DFT results

Compound & Symmetry & System & Method & Remark & Result \\
\hline
Rb6CrF12 & P-1 & - & r2SCAN shifted to the HSE06 gap & - & refractive index at 589 nm (at 20° from c) 1.49 \\
Zr2Ir & I4/mcm & - & DFT (r2SCAN) & - & quadrupole coupling size (Ir) 305 MHz; highest NQR line (Ir) 153 MHz \\
ζ-Fe2N-structured Mo2C(101)–Na(110) interface & - & - & r2SCAN+rVV10 & - & work of separation 1.39 J/m²; work of adhesion (at most twice the metal's surface energy) 0.53 J/m²; contact angle 0 degrees \\
HgCdO2 & C2/m & Cd_i, equilibrated with the crystal's decomposition phases & r2SCAN with HSE06 band edges & further charges may be stable; The perfect crystal gains by a distortion that a defect or a carrier set off in the larger supercell, so it is probably unstable at 0 K, and these numbers are for the undistorted form & formation energy with Fermi level at valence band top (charge +2) 0.54 eV \\
rhombohedral perovskite LAO & - & V_Al-Ca_La & hybrid DFT (HSE06) & the host may rearrange around Ca_La–v_Al(+1); a lower state of Ca_La–v_Al(+1) may be missing; the host may rearrange around Ca_La–v_Al(0); a level of Ca_La–v_Al may be missing & transition level above valence band (+1/0) 0.73 eV; transition level below conduction band (+1/0) 4.74 eV \\
Ti3IrGa2 & P4/mmm & - & DFT (r2SCAN) & - & field gradient Vzz (Ir) -23.0 ×10²¹ V/m²; field gradient's asymmetry (Ir) 0.00; quadrupole coupling size (Ir) 454 MHz; highest NQR line (Ir) 227 MHz \\
Ti4AlBi2 & I4/mcm & - & DFT (r2SCAN) & - & Curie Weiss temperature 250 K \\
Fe2NiPt3 & Cmmm & - & DFT (r2SCAN) & - & least unscreened plasma energy over polarisations 5.79 eV; lowest plasmon 23.29 eV \\
beryllium sulfide & P63mc & holes & HSE06+SOC & - & Seebeck coefficient at 600 K (doping 1e+18 per cm³) 646 μV/K; Seebeck coefficient at 600 K (doping 1e+19 per cm³) 449 μV/K; Seebeck coefficient at 600 K (doping 1e+20 per cm³) 262 μV/K; Seebeck coefficient at 600 K (doping 1e+21 per cm³) 114 μV/K \\
Cu2Ag3Au2 & Cmmm & - & DFT (r2SCAN) & - & field gradient Vzz (Au) -13.6 ×10²¹ V/m²; field gradient's asymmetry (Au) 0.18 \\
CuBe2GaS4 & I-42m & electrons & HSE06+SOC & - & Seebeck coefficient at 900 K (doping 1e+18 per cm³) -680 μV/K; Seebeck coefficient at 900 K (doping 1e+19 per cm³) -482 μV/K; Seebeck coefficient at 900 K (doping 1e+20 per cm³) -288 μV/K; Seebeck coefficient at 900 K (doping 1e+21 per cm³) -122 μV/K \\
Ni4Pt4Cu5 & I4/m & - & DFT (r2SCAN) & - & field gradient Vzz (Pt) 6.29 ×10²¹ V/m²; field gradient's asymmetry (Pt) 0.35 \\
Ge3Sb4O12 & I-43d & absolute temperature 300 K & DFT (r2SCAN) & - & median speed (heat carriers) 2.3 km/s \\
Sc2MnRh9 & P4/mmm & - & r2SCAN+SOC & - & orbital moments (spins along c, Sc) -0.002 μB; orbital moments (spins along c, Mn) 0.015 μB; orbital moments (spins along b, Sc) -0.001 μB; orbital moments (spins along b, Mn) 0.015 μB \\
SrAu2As4 & Fddd & 197Au Mössbauer spectrum & r2SCAN+rVV10 & - & quadrupole splitting (Au) -6.87 mm/s; field gradient Vzz (Au) -64.5 ×10²¹ V/m²; field gradient's asymmetry (Au) 0.15 \\
L10 MnPt(001) deposited on monoclinic TiO(20-1) & - & - & r2SCAN+rVV10 & - & work of separation 3.62 J/m²; shortest distance across 2.38 Å; contact potential 2.43 eV \\